Simulation summary

Task: estimate the HSE06+D3(BJ) result for Mo3S5Te [Cm].
Answer: theoretical electronic band gap 1.0 eV

Task: estimate the DFT-r2SCAN result for InTlSe [P2_1/m].
Answer: mean atomic volume 31 Å³/atom

Q: What does SevenNet-0 (machine-learned potential) give for WMoHfC2 [R3m]?
A: The E_form is -0.3 eV per atom.

Q: What does MACE-MPA-0 (machine-learned potential) give for PbZnCu2Se4 [I-42m]?
A: The mean atomic volume is 25 Å³/atom.

Task: estimate the DFT-HSE06 result for rubidium hydrosulfide [Cmcm] (at 3 GPa).
Answer: theoretical E_g (direct) 4.414 eV

Task: estimate the r²SCAN+SOC result for Sc3Pt2Al [Immm].
Answer: mean atomic volume 19 Å³/atom

Q: What does DFT-PBEsol give for CsAsN2 [Fd-3m] (remark: doubtful: two programs disagree under PBEsol)?
A: The mean atomic volume is 17 Å³/atom.

Q: What does DFT-r2SCAN give for MgPd2Ga [Fm-3m]?
A: The E_form is -0.7 eV per atom.

Q: What does DFT-r2SCAN give for Mo3N [P6_322]?
A: The basal-plane resistivity due to electron-phonon scattering at 300 K is 67.57 μΩ-cm, the c-axis resistivity due to electron-phonon scattering at 300 K is 64.31 μΩ-cm, the electron-phonon coupling parameter is 1.035 and the mean free path of electrons at 300 K is 1.821 nm.

Q: What does DFT-HSE06 give for In2CdCu2Se3S2 [Cm]?
A: The mean atomic volume is 24 Å³/atom.

Q: What does DFT (LDA) give for ordered CaSn0.5Ge0.5Se2 [P2/m]?
A: The theoretical electronic band gap is 0.9 eV.

Task: estimate the DFT-r2SCAN result for ordered Hg0.2Cd0.8Se [R3m].
Answer: CBM effective mass 0.06 m0

Q: What does SCAN+rVV10 give for ordered Mg0.25Cd0.75S [P3m1] (-1.5% uniaxial strain along [0001])?
A: The theoretical electronic band gap is 1.9 eV.

Task: estimate the DFT-PBEsol result for MgCd2S2Te [Imm2].
Answer: bulk modulus B 51 GPa

Task: estimate the r²SCAN+D3(BJ) result for ordered Sb2Se0.5Te2.5 [C2/m].
Answer: mean Sb–neighbor distance (6 nearest neighbors) 3.037 angstrom

Task: estimate the LDA+SOC result for Al2In [R-3m] (remark: doubtful).
Answer: average band velocity magnitude at E_F 10.64 10⁵ m/s

Q: What does r²SCAN+SOC give for AlIn5As2Sb4 [P3m1] (-2% biaxial strain in the (0001) plane)?
A: The mean atomic volume is 31 Å³/atom.

Task: estimate the DFT-PBEsol result for Ce3InN [Pm-3m].
Answer: lowest zone-center optical phonon frequency (negative if imaginary) 94.98 cm⁻¹

Task: estimate the MACE-MPA-0+D3(BJ) (machine-learned potential) result for POFCl2 [P2_1/c] (at 2 GPa).
Answer: lowest zone-center optical phonon frequency (negative if imaginary) 44.64 cm⁻¹

Q: What does DFT-PBEsol give for YScIn2N4 [C2/m]?
A: The theoretical electronic band gap is 1.9 eV.

Task: estimate the HSE06+D3(BJ) result for ZrNbS2Te2 [Cm].
Answer: N(E) within ~0.2 eV of E_F 0.377 states/eV per atom, G_H 33.60 GPa, VRH Young's modulus 80.40 GPa and Poisson's ratio (Voigt–Reuss–Hill average) 0.196

Q: What does DFT-PBEsol give for Mg2CaS3 [P-3m1]?
A: The theoretical E_g (direct) is 3.346 eV.

Q: What does DFT-r2SCAN give for PbHfO4 [Cmmm] (on the lattice of HfSnO4)?
A: The theoretical electronic band gap is 2.1 eV.

Q: What does DFT-HSE06 give for Al3Rh2Mn [P4/mmm] (+2% biaxial strain in the (110) plane) (remark: without LO-TO splitting)?
A: The ω_max(Γ) is 383 cm⁻¹.

Q: What does DFT-r2SCAN give for RuBaAs [P4/nmm] (on the lattice of BaRuP)?
A: The N(E) within ~0.2 eV of E_F is 0.639 states/eV per atom.

Q: What does HSEsol give for Pt3YP [P4mm] (-3% biaxial strain in the (001) plane)?
A: The N(E) within ~0.2 eV of E_F is 0.274 states/eV per atom, the ΔE vs. the undeformed cell is 33.76 meV atom⁻¹ and the average in-plane stress (tensile positive) is -11.60 GPa.

Task: estimate the MACE-MPA-0 (machine-learned potential) result for ordered Mg0.5Cd0.25Zn0.25O [R-3m] (remark: without LO-TO splitting).
Answer: ω_max(Γ) 558 cm⁻¹

Task: estimate the DFT-PBEsol result for Be2SrP2 [I4/mmm] (remark: doubtful).
Answer: m_h* (harmonic average over directions) 0.193 m0

Task: estimate the DFT-PBEsol result for KCuH2 [I-42d].
Answer: E_form -0.1 eV per atom

Q: What does DFT-PBEsol give for aluminum diboride [P6/mmm]?
A: The mean atomic volume is 8 Å³/atom.

Task: estimate the DFT-r2SCAN result for CeLiS2 [R-3m].
Answer: maximum local spin moment 0.988 Bohr magnetons

Task: estimate the DFT-PBEsol result for TlKCs2Cl6 [Fm-3m].
Answer: mean atomic volume 33 Å³/atom